First-principles data

| Compound | System | Functional | Remark | Harmonic wavenumber [cm-1] |
|---|---|---|---|---|
| SiO₂(101) (α-cristobalite, 4.9 single silanols/nm²) | band of the Si-O stretch of OH bonded to Si (mixed with the bend of OH bonded to Si; motion of the slab's own bonds; one mode per cell) at the reacting site before the step O-Hf(OMe)3* → O-HfH(OMe)2* + H2C=O (earlier: Hf(OMe)4 monomer binds at O-H and loses OMe as MeOH), 1.6 nm² cell | GGA-PBEsol | such values missed their lab check in r2SCAN+rVV10 | 989 |